Calculated properties

[r2SCAN+rVV10] α-cristobalite SiO2(101) with 4.9 single silanols per nm², band of the C-C stretch of CH bonded to two C (mixed with the skeletal bend at CH bonded to two C; bend of CH bonded to two C; the 4th highest in wavenumber of 4 such; one mode per cell) at the reacting site after the step O-H* + SiPh(OMe)3 → O-SiPh(OMe)2* + MeOH, 1.6 nm² cell (remark: not checked against measurements; the product may have lower forms): IR intensity per cell with the field normal to the surface = 0.3 km/mol
[r2SCAN+rVV10] otherwise H-covered Si(001)-2×1, band of the Si-H stretch of SiH bonded to three Si (one mode per cell) beside the reacting site before the step H2O(g) → OH* + H* (at the two atoms of one dimer (bare Si and bare Ge)), 2.4 nm² cell (remark: not checked against measurements): IR intensity per cell with the field normal to the surface = 18 km/mol